With r²SCAN+rVV10, we obtain for the (100) surface of Na3Ba4AgTe4F4 (P-42m) a surface energy per unit area of 0.68 J m-2. With r2SCAN meta-GGA, we obtain for Ti8C3N4 (P1) a calculated density of 5.06 g/cm³, an energy relative to competing phases of 19 meV per atom, a cohesive energy of 6.83 eV/atom and a total density of states (TDOS) at EF of 0.36 per eV per atom.